DFT results

[r²SCAN] O interstitial defect in the vicinity of the monoclinic HfO2(001)/a-SiO2 interface, 5.1 Å into the monoclinic HfO2 from interface 2, bonded to 3 Hf + 1 O at charge +2, bonded to 3 Hf at charge -2 (remark: one site in one model; shallow levels aren't counted; the defect moves or rebonds away from this site): favoured charge state with the Fermi level at the valence band edge of monoclinic HfO2 = 2 e, charge state of lowest formation energy, Fermi level at the CBM of monoclinic HfO2 = -2 e